Calculations on Cu5Ag2Ni (space group No. 160) with r²SCAN yield a DOS within ~0.4 eV of EF of 0.429 states/eV per atom, a spin polarisation near the Fermi level of -23.95 % and a maximum local spin moment of 0.383 μB. With r²SCAN, we obtain for Cu8Ge (space group No. 139) a DOS within ~0.4 eV of EF of 0.305 states/eV per atom.